First-principles data

cubic ordered Mg0.75Zn0.25O (Pm-3m) | r2SCAN, averaged at 300 K | avg. mh*: 0.92 m₀